Computed values

## monoclinic Al₇BN₈ (space group Cm), aluminum-site yttrium (YAl), an ordered alloy, on the 4b site with 4 N neighbours at a mean 1.90 Å
HSE06 results
shortest Y–N separation, defect charge -2: 2.17 Å
magnitude of the Y displacement from its lattice site for defect charge -2: 0.13 Å

## hexagonal boron nitride, boron-site yttrium (YB)
DD-RSH-CAM results
shortest Y–N separation, defect charge -1: 2.10 Å
magnitude of the Y displacement from its lattice site for defect charge -1: 1.10 Å

## anosovite-type tritantalum pentanitride, tantalum-site yttrium (YTa), on the 4c site with 6 N neighbours at a mean 2.08 Å
DD-RSH-CAM results
remark: this charge state isn't settled
shortest Y–N separation, defect charge -2: 2.19 Å
magnitude of the Y displacement from its lattice site for defect charge -2: 0.01 Å

## α-trisilicon tetranitride, silicon-site yttrium (YSi), on the 6c site with 4 N neighbours at a mean 1.74 Å
HSE06 results
shortest Y–N separation, defect charge -1: 2.08 Å
magnitude of the Y displacement from its lattice site for defect charge -1: 0.19 Å

## monoclinic ordered In₀.₁₂₅Al₀.₈₇₅N (space group Cm), indium-site yttrium (YIn), an ordered alloy
HSE06 results
shortest Y–N separation, defect charge +1: 2.12 Å
magnitude of the Y displacement from its lattice site for defect charge +1: 0.14 Å

## monoclinic ordered Sc₀.₁₂₅Al₀.₈₇₅N (space group Cm), scandium-site yttrium (YSc), an ordered alloy
HSE06 results
shortest Y–N separation, defect charge +1: 2.13 Å
magnitude of the Y displacement from its lattice site for defect charge +1: 0.14 Å